Simulation summary

* monoclinic arsenic triselenide (As$_2$Se$_3$) [C2/m], Ti interstitial (Ti$_\text{i}$): r2SCAN+rVV10 (remark: this charge state isn't settled) d$_{min}$(Ti–Se), q = -2 2.38 angstrom
* orthorhombic germanium selenide, Ti on the Ge site (Ti$_\text{Ge}$): HSE d$_{min}$(Ti–Se), q = +1 2.54 angstrom, titanium displacement from the lattice site in the +1 charge state 0.50 angstrom, d$_{min}$(Ti–Se), q = 0 2.62 angstrom, titanium displacement from the lattice site in the 0 charge state 0.63 angstrom, d$_{min}$(Ti–Se), q = -2 2.58 angstrom, titanium displacement from the lattice site in the -2 charge state 0.80 angstrom